compound, case, method, remark, result
gaseous GaHEt, name: ethylhydridogallium, ωB97M-V//ωB97X-D3(BJ), not checked against measurements, vertical ionization energy 7.27 eV; adiabatic ionization energy 6.29 eV; vertical electron affinity 0.63 eV; adiabatic electron affinity 1.08 eV; anion vertical detachment energy 1.38 eV
gaseous TeO2Br2, name: dibromodioxotellurium, PBE0-D3(BJ)//ωB97X-D3(BJ), not checked against measurements, vertical ionization energy 11.13 eV; adiabatic ionization energy 10.57 eV; vertical electron affinity 2.57 eV; adiabatic electron affinity 3.79 eV; anion vertical detachment energy 4.55 eV
gaseous GeFCl2, name: dichlorofluorogermyl radical, CCSD(T)//ωB97X-D3(BJ), not checked against measurements, vertical ionization energy 10.06 eV; adiabatic ionization energy 8.82 eV; vertical electron affinity 2.97 eV; adiabatic electron affinity 3.83 eV; anion vertical detachment energy 4.56 eV
gaseous As(CF3), name: (trifluoromethyl)arsenic, CCSD(T)//ωB97X-D3(BJ), not checked against measurements, vertical ionization energy 10.03 eV; adiabatic ionization energy (the cation is rearranged) 8.72 eV; vertical electron affinity 1.62 eV; adiabatic electron affinity 1.74 eV; anion vertical detachment energy 1.85 eV
gaseous InMe3(NCMe), name: (acetonitrile)trimethylindium, B2GP-PLYP-D3(BJ)//ωB97X-D3(BJ), not checked against measurements, vertical ionization energy 8.12 eV; adiabatic ionization energy 7.11 eV; adiabatic electron affinity 0.08 eV; anion vertical detachment energy 1.56 eV
gaseous Ge(SH)2, name: bis(sulfanyl)germanium, r2SCAN-D4//ωB97X-D3(BJ), not checked against measurements, vertical ionization energy 9.15 eV; adiabatic ionization energy 8.84 eV; vertical electron affinity 0.64 eV; adiabatic electron affinity 0.98 eV; anion vertical detachment energy 1.49 eV
gaseous AlF(NH2)2, name: diamidofluoroaluminium, ωB97M-V//ωB97X-D3(BJ), -, vertical ionization energy 9.81 eV
gaseous Ir(EtCp)(C2H4)2, name: (ethylcyclopentadienyl)bis(ethylene)iridium, PBE0-D3(BJ)//ωB97X-D3(BJ), not checked against measurements, vertical ionization energy 7.30 eV; adiabatic ionization energy 6.82 eV